In$_{2}$Ga$_{2}$AlAs$_{5}$ in Imm2 | r2SCAN | conduction-band effective mass: 0.05 m₀